DFT results

Cl substituting for Ir at the metastable form of the coincidence interface of IrAl(110) with O-terminated α-quartz SiO2(0001), one solute atom per 1.27 nm², matched at 10:6 surface cells, rotated by 0°, SiO2 strained by 1.4% and -0.6% by RPBE (remark: the same calculation in r2SCAN missed its lab check; an idealized interface, with no sites tried inside the SiO2; the partner has distorted; the clean interface may be only metastable; the conductor would break within itself first; the fracture surfaces are metastable; the bare oxygen-rich face may have a lower form) → change in Griffith work of interfacial separation per solute atom (Rice-Wang, negative if embrittling), solute on the IrAl fracture surface -1.48 eV